| Crystal | Space group | Functional | Maximum TSM electromechanical coupling k² [%] | Largest thin-film piezoelectric coefficient e_31,f [C m⁻²] | Maximum energy harvesting figure of merit [GPa] |
|---|---|---|---|---|---|
| Ga₂MnSe₄ | #82 | r2SCAN and PBEsol+U | 0.2 | 0.11 | 0.1 |
| Al₂CaN₄Si | #31 | r²SCAN | 6.8 | 1.09 | 14.1 |
| cubic ClCsO₄ | - | r²SCAN | 0.6 | 0.05 | 0.06 |
| GaInS₃TeZn | #1 | r2SCAN+rVV10 and r2SCAN | 2.6 | 0.28 | 0.86 |
| ClGa₃Li₄O₁₂Si₃ | #218 | r²SCAN | 1.7 | 0.18 | 0.7 |
| C₂LaNaO₆ | #26 | r²SCAN | 0.5 | 0.21 | 0.66 |
| K₂O₁₂P₄Sr | #82 | r²SCAN | 3.3 | 0.23 | 1.0 |
| Bi₂FNbO₅ | #29 | r²SCAN | 47.7 | 4.79 | 18.4 |
| InPt₂SbTi₂ | #122 | r²SCAN | 1.8 | 0.58 | 1.5 |
| AlIrRuTi | #216 | r²SCAN | 0.3 | 0.52 | 0.62 |
| MgCd4S5 | I-4 | r2SCAN+rVV10 and r2SCAN | 5.9 | 0.38 | 2.0 |
| Cd₄STe₃ | #25 | r2SCAN+rVV10 and r2SCAN | 1.1 | 0.16 | 0.3 |
| CaFeLaO₆Sn | #7 | r2SCAN+U and HSE06 | 0.3 | 0.36 | 0.64 |
| Ca₂O₃Zn | #36 | r²SCAN | 15.1 | 1.21 | 10.3 |
| O₄PTl₃ | #173 | r²SCAN | 0.4 | 0.17 | 0.25 |
| CdBeS2 | Pna21 | r²SCAN | 1.4 | 0.30 | 1.1 |
| BaGaSb | #156 | r2SCAN+rVV10 and r2SCAN | 3.7 | 0.76 | 2.1 |
| HfO₄Zr | #109 | r²SCAN | 0.0 | 0.01 | 0 |
| Cd₄SeTe₃ | #25 | r2SCAN+rVV10 and r2SCAN | 0.8 | 0.13 | 0.2 |
| B₂O₉S₂ | #5 | r2SCAN+rVV10 and r2SCAN | 0.8 | 0.12 | 0.3 |
| AlLaMoO₆ | #149 | r²SCAN | 1.8 | 1.16 | 5.1 |
| K₃NO₃ | #108 | r²SCAN | 0.9 | 0.17 | 0.34 |
| Ba3As4 | Fdd2 | r2SCAN+rVV10 and r2SCAN | 0.2 | 0.06 | 0.02 |
| RbSr(CO3)F | P-6m2 | r²SCAN | 0.2 | 0.08 | 0.1 |
| CdO₄Zn₃ | #156 | r²SCAN | 16.2 | 1.26 | 16.8 |
| BaLa₂S₄ | #122 | r2SCAN+rVV10 and r2SCAN | 2.2 | 0.45 | 1.1 |
| LiInS2 | Pna21 | r²SCAN | 4.2 | 0.33 | 1.5 |
| Sr2CaP2 | Cmc21 | r2SCAN+rVV10 and r2SCAN | 1.7 | 0.20 | 0.3 |
| ScNbIr2Sb2 | Pmn21 | r²SCAN | 1.0 | 0.47 | 1.1 |
| Nd₃O₇Ta | #20 | r²SCAN | 0.2 | 0.24 | 0.26 |
| CuInS₅Zn₃ | #1 | r²SCAN | 1.0 | 0.25 | 0.8 |
| BeCdSe₂ | #31 | r²SCAN | 0.5 | 0.17 | 0.33 |